{"formula": "RbNa2Mn3P4O14Cl", "sg": "C2/c, No. 15", "xc": "r2SCAN+U", "effective mass of electrons at an angle of 6° to the crystallographic a axis [m_e]": 0.48, "electron effective mass along [010] [m_e]": 0.49, "effective electron mass at 6° to the ab-plane normal [m_e]": 0.50}
{"formula": "Cs4HClF2", "sg": "P2/m, No. 10", "xc": "r2SCAN+rVV10", "electron effective mass along [010] [m_e]": 0.66, "effective electron mass at 2° to the ab-plane normal [m_e]": 0.74, "effective mass of electrons at an angle of 2° to the crystallographic a axis [m_e]": 0.96}
{"formula": "Cs2K3CuSb2 (cesium potassium copper antimonide)", "sg": "R-3m, No. 166", "xc": "r2SCAN+rVV10", "electron eff. mass (ab plane) [m_e]": 0.29, "electron effective mass along the c axis [m_e]": 0.20}
{"formula": "Rb2BaSrCl6 (rubidium barium strontium chloride)", "sg": "P21/c, No. 14", "xc": "r2SCAN+rVV10", "effective electron mass at 11° to the ab-plane normal [m_e]": 0.45, "conduction-band effective mass normal to that direction [m_e]": 0.44}
{"formula": "InYSeS", "sg": "P-6m2, No. 187", "xc": "r2SCAN+rVV10", "electron eff. mass (ab plane) [m_e]": 0.52, "electron effective mass along the c axis [m_e]": 0.78}
{"formula": "Ca10V6O25 (calcium vanadium oxide)", "sg": "P-6, No. 174", "xc": "DFT (r2SCAN)", "electron effective mass along the c axis [m_e]": 11}
{"formula": "SmO2H2Cl", "sg": "Pnma, No. 62", "xc": "DFT (r2SCAN)", "electron effective mass along [010] [m_e]": 0.96, "effective mass of electrons along the crystallographic a axis [m_e]": 1.0, "electron effective mass along the c axis [m_e]": 1.3}
{"formula": "HfGeSe4", "sg": "Cmc21", "xc": "r2SCAN+rVV10", "effective mass of electrons along the crystallographic a axis [m_e]": 0.35, "electron effective mass along the c axis [m_e]": 0.54, "electron effective mass along [010] [m_e]": 0.70}
{"formula": "SmErCr2O8", "sg": "F222", "xc": "r2SCAN+U", "effective mass of electrons along the crystallographic a axis [m_e]": 2.2, "electron effective mass along [010] [m_e]": 7.3, "electron effective mass along the c axis [m_e]": 7.5}
{"formula": "TaNa5S4Br2", "sg": "Amm2, No. 38", "xc": "r2SCAN+rVV10", "electron effective mass along [010] [m_e]": 1.1, "electron effective mass along the c axis [m_e]": 1.2, "effective mass of electrons along the crystallographic a axis [m_e]": 14}
{"formula": "CdBeTe2 (cadmium beryllium telluride)", "sg": "Cm, No. 8", "xc": "r2SCAN+rVV10", "me* at 2° from c [m_e]": 0.19, "electron effective mass along [010] [m_e]": 0.36, "effective mass of conduction electrons along a direction inclined 2° to the reciprocal lattice vector a* [m_e]": 0.75}
{"formula": "Cr2Ge2O7", "sg": "C2/m, No. 12", "xc": "r2SCAN+U", "electron effective mass along [010] [m_e]": 1.2, "effective mass of electrons at an angle of 23° to [101] [m_e]": 1.4, "effective mass of electrons at an angle of 10° to [10−1] [m_e]": 38}